DFT results

[r2SCAN+rVV10] single W adatom on the Mo(110) surface whose outermost layer is one-quarter Pb (remark: the added element's arrangement is assumed): nearest-neighbor Mo distance at the saddle point of the minimum-barrier hop = 2.17 Å, z_TS − z_top(clean) for the lowest-barrier hop = 1.10 Å, q_Bader(TS), lowest-barrier hop = 0.02 e, abs(m_s) of the adatom from Hirshfeld partitioning, saddle point of the lowest-barrier hop = 0.44 Bohr magnetons